Crystal & Space group & Case & Method & Result \\
\hline
MnCu2Cl5 & Cm & - & r2SCAN+U+rVV10 & magnitude of the Mn quadrupole coupling constant 18.2 MHz; highest pure quadrupole resonance frequency of manganese 5.39 MHz \\
Tl3Ac3US8 & R-3m & - & r2SCAN+rVV10 & spontaneous magnetization 0.049 T \\
SnGaLa2 & P2_1/m & - & r2SCAN & d_NN(Ga–Sn) 2.80 angstrom; d_NN(La–Ga) 3.25 angstrom \\
RuAg2F6 & P4_2/mnm & 99Ru Mössbauer spectrum & r2SCAN & Ru Mössbauer isomer shift with respect to ruthenium metal -0.38 mm/s; eQV_zz(Ru) 1.60 mm/s; EFG tensor eigenvalue V_zz for Ru 20.7 ×10²¹ V/m²; Ru quadrupolar asymmetry parameter η_Q 0.08 \\
SrFeBP2O10H2 & C2/c & - & r2SCAN+U & EFG tensor eigenvalue V_zz for H 2.98 ×10²¹ V/m²; H quadrupolar asymmetry parameter η_Q 0.14; magnitude of the H quadrupole coupling constant 0.206 MHz; highest pure quadrupole resonance frequency of hydrogen 0.162 MHz; EFG tensor eigenvalue V_zz for B -0.45 ×10²¹ V/m²; B quadrupolar asymmetry parameter η_Q 0.96 \\
Ca3Ga4Si2 & C2/m & - & r2SCAN & Ca 3d partial density of states at the Fermi level per eV per Ca atom 0.35; Ga 4s partial density of states at the Fermi level per eV per Ga atom 0.063; Ga 4p partial density of states at the Fermi level per eV per Ga atom 0.27; Si 3p partial density of states at the Fermi level per eV per Si atom 0.18 \\
PdTcZr2 & Fm-3m & - & r2SCAN & electronic DOS at the Fermi energy 0.74 per eV per atom \\
Bi4Sc2Sr3 & C2/m & - & r2SCAN+rVV10 & reflectivity for light of wavelength 450 nm 35 %; reflectivity for light of wavelength 550 nm 38 %; reflectivity for light of wavelength 633 nm 35 %; reflectivity for light of wavelength 650 nm 35 % \\
Co3Fe4 & I4/mmm & - & r2SCAN & spontaneous magnetization 2.48 T; spin polarisation at the Fermi level -26 % \\
SrGa2Bi & P21/m & - & r2SCAN+rVV10 & elastic tensor component C11 56.0 GPa; elastic tensor component C12 30.6 GPa; elastic tensor component C13 28.3 GPa; elastic tensor component C22 59.0 GPa; elastic tensor component C23 31.9 GPa; elastic tensor component C33 78.3 GPa \\
BiSe2 & P1 & - & HSE06 & theoretical E_g 1.3 eV \\
Ag8Pd4Ca & I4/mmm & - & r2SCAN & EFG tensor eigenvalue V_zz for Ca 0.56 ×10²¹ V/m²; Ca quadrupolar asymmetry parameter η_Q 0.00; magnitude of the Ca quadrupole coupling constant 0.551 MHz; highest pure quadrupole resonance frequency of calcium 0.118 MHz; EFG tensor eigenvalue V_zz for Pd -4.71 ×10²¹ V/m²; Pd quadrupolar asymmetry parameter η_Q 0.73 \\